DFT results

Formula; Case; Functional; Remark; Hirshfeld spin population on each methyl ligand; Hirshfeld spin population on the Cl atom
gaseous SiHMe2Cl⁻; doublet, anion of: chlorodimethylsilane; ωB97X-D3(BJ); the ion is at best metastable; 0.05; 0.16